DFT results

| crystal | space group | method | result |
|---|---|---|---|
| Ta3WRu2 | P4/mmm | r2SCAN | electrons per atom (filled shells, Ta 5d) 3.8; band centre from the Fermi level (filled shells, Ta 5d) -3.36 eV; electrons per atom (filled shells, W 5d) 5.1; band centre from the Fermi level (filled shells, W 5d) -2.68 eV; electrons per atom (filled shells, Ru 4d) 7.3; band centre from the Fermi level (filled shells, Ru 4d) -3.59 eV |
| Ba₂Ru₄Ge₃As | Amm2 | r2SCAN | electrons per atom (filled shells, Ba 5p) 6.0; band centre from the Fermi level (filled shells, Ba 5p) -13.37 eV; electrons per atom (filled shells, Ru 4d) 7.6; band centre from the Fermi level (filled shells, Ru 4d) -2.11 eV; electrons per atom (filled shells, Ge 4s) 1.5; band centre from the Fermi level (filled shells, Ge 4s) -8.85 eV |
| MgAgZnGa₂ | Cmcm | r2SCAN | electrons per atom (filled shells, Ga 4p) 2.7; band centre from the Fermi level (filled shells, Ga 4p) -3.74 eV |
| Sr₂Ag₃Sn | Cm | r2SCAN | electrons per atom (filled shells, Ag 4d) 9.9; band centre from the Fermi level (filled shells, Ag 4d) -4.82 eV; electrons per atom (filled shells, Sn 5s) 1.7; band centre from the Fermi level (filled shells, Sn 5s) -7.23 eV; electrons per atom (filled shells, Sn 5p) 3.9; band centre from the Fermi level (filled shells, Sn 5p) -1.89 eV |
| C₃H₁₂GaP | P2₁/m | r2SCAN+rVV10 | electrons per atom (filled shells, Ga 4s) 1.0; band centre from the valence band top (filled shells, Ga 4s) -4.93 eV; electrons per atom (filled shells, Ga 4p) 2.1; band centre from the valence band top (filled shells, Ga 4p) -0.48 eV; electrons per atom (filled shells, C 2p) 3.6; band centre from the valence band top (filled shells, C 2p) -3.98 eV |
| CaYGa4 | I-4m2 | r2SCAN | electrons per atom (filled shells, Y 4d) 1.9; band centre from the Fermi level (filled shells, Y 4d) -1.99 eV; electrons per atom (filled shells, Ga 4s) 1.0; band centre from the Fermi level (filled shells, Ga 4s) -6.97 eV; electrons per atom (filled shells, Ga 4p) 2.5; band centre from the Fermi level (filled shells, Ga 4p) -2.66 eV |
| Tl₂AgCuBr₆ | P2₁/c | r2SCAN+U+rVV10 | electrons per atom (filled shells, Tl 6s) 2.0; band centre from the Fermi level (filled shells, Tl 6s) -3.74 eV; electrons per atom (filled shells, Tl 6p) 0.8; electrons per atom (filled shells, Ag 4d) 9.6; band centre from the Fermi level (filled shells, Ag 4d) -3.79 eV; electrons per atom (filled shells, Cu 3d) 9.6 |
| Ba₃In₃Al | C2/m | r2SCAN | electrons per atom (filled shells, Ba 5p) 6.0; band centre from the Fermi level (filled shells, Ba 5p) -14.10 eV; electrons per atom (filled shells, In 5s) 1.4; band centre from the Fermi level (filled shells, In 5s) -5.09 eV; electrons per atom (filled shells, In 5p) 2.7; band centre from the Fermi level (filled shells, In 5p) -1.44 eV |